Calculated properties

Crystal	Space group	System	Functional	Remark	Result
non-crystalline In–Ga–Zn oxide with [In]:[Ga]:[Zn] = 1:2:1	-	Zn atom (bonded to 4 O; 3.02 Å from the defect) at an O vacancy (charge +2; the missing O was bonded to 1 In and 2 Ga; nearest metals In at 2.4 Å, Ga at 2.4 Å, Zn at 2.7 Å, Zn at 2.8 Å and Zn at 3.0 Å)	LAK on r2SCAN geometries	such values missed their lab check; a learned potential made the glass	⁶⁷Zn quadrupolar coupling constant C_Q 19.3 MHz
beta-Ga2O3	-	selenium dopant on an oxygen site (Se_O), charge +1, spin 1/2, on the O site with 3 Ga at a mean 1.91 Å, about C1 symmetry, nucleus: O with 4 Ga at 1.88 to 2.14 Å, 2.98 Å from the atom with the most spin	HSE06	this charge is never the stable one	¹⁷O A-tensor eigenvalue of smallest magnitude -10.5 MHz; intermediate-magnitude principal value of the ¹⁷O hyperfine tensor -10.7 MHz; largest-magnitude principal value of the ¹⁷O hyperfine tensor -25.4 MHz; core-polarisation term of the isotropic ¹⁷O HFCC 3.77 MHz
bare rutile TiO2(110)	-	ordered monolayer of the phosphonic acid C2H7O3P (R-PO(OH)2 → RPO3H* + H*, R = ethyl, H* on a surface anion), 2.61 molecules per nm², 1 per cell	optB88-vdW on rev-vdW-DF2 geometries	not checked against measurements; sensitive to the slab's thickness	reaction energy per molecule relative to the uncoated surface and gas-phase molecules (negative = favorable) -2.86 eV
α-cristobalite SiO2(101) with a single-silanol surface concentration of 4.9 × 10¹⁴ cm⁻²	-	reaction In-O-H* + SiH3(NiPr2) → In-O-SiH3* + HNiPr2 (next cycle's ligand exchange; following O-H* + InMe3 → O-InMe2* + CH4 and then O-InMe2* + H2O → O-InMe(OH)* + CH4 and then O-InMe(OH)* + H2O → O-In(OH)2* + CH4; the grafted In is bonded to one O and one OH of the surface), 1.63 nm² surface cell	r2SCAN+rVV10	the starting surface has a lower form; charges from the smooth valence density	net Bader charge of the reacting Si at the TS 2.68 e; net Bader charge of the reacting N at the TS -1.41 e
cubic Al8SbAs7	F-43m, No. 216	tellurium dopant on an arsenic site (Te_As), ordered alloy, 24g site, 4 Al nearest neighbours at a mean 2.47 Å, elemental reservoirs	rev-vdW-DF2 with HSE06 band edges	not checked against measurements	defect formation energy at mid-gap 0.44 eV; energetically most favorable charge state, Fermi level halfway between VBM and CBM 1 e
cubic Ga3AlP4	P-43m, No. 215	sodium dopant on an aluminum site (Na_Al), atomically ordered alloy, growth limit most favourable to defect formation, sodium and aluminum chemical potentials of -0.71 and -1.18 eV, respectively, measured from the elements	r2SCAN with HSE06 band edges + a polaron self-interaction correction	not checked against measurements	defect formation energy ΔHD,q (q = -1, EF = EV) 3.93 eV
the aqueous cleavage of the Si-Si bond of Si(SiH3)(OH)2-SiH3 (a cluster model of silicon) by HF	-	6 further explicit waters, etchant at 1 mol/L, an alternative to the lowest path found, associative path	ωB97M-V/C-PCM//B3LYP-D4	this method missed its lab check	largest free energy barrier at 25 °C measured from the reactants or any preceding minimum 77.3 kJ mol⁻¹
pristine (001) facet of m-HfO2	-	F atom (bonded to C, and to Hf of the surface) of intact adsorbed hexafluoroacetylacetone (enol), adsorbate coverage of 0.95 per nm²	HSE06 ΔSCF on r2SCAN+rVV10 geometries	its lab check passed, but had no case like this; the surface is metastable, as it has a lower form; at best metastable, as a reacted form is lower; a bond of the surface opens	EB(F 1s) (adsorbate-free surface E_vac = 0, calibrated to one experimental line) 693.94 eV